Computed values

amorphous 10:1:1 indium-gallium-zinc oxide, O atom (bonded to 4 In; 1.83 Å from the defect) at interstitial H (charge +1; as a hydroxyl; nearest metals In at 2.6 Å, In at 2.6 Å, In at 3.0 Å, In at 3.1 Å and In at 3.2 Å); r²SCAN (remark: such values missed their lab check; a learned potential made the glass; includes a lasting rearrangement of the glass); quadrupole coupling C_Q of ¹⁷O 1.94 MHz; field-gradient asymmetry η 0.57
amorphous 4:1:1 indium-gallium-zinc oxide, In atom (bonded to 6 O; to 5 O without the defect; 3.80 Å from the defect) at interstitial H (charge +1; as a hydroxyl; nearest metals Zn at 2.4 Å, In at 2.5 Å, In at 2.6 Å, In at 2.7 Å and In at 2.7 Å); r²SCAN (remark: such values missed their lab check, which had only other elements; a learned potential made the glass); quadrupole coupling C_Q of ¹¹⁵In 279 MHz; field-gradient asymmetry η 0.49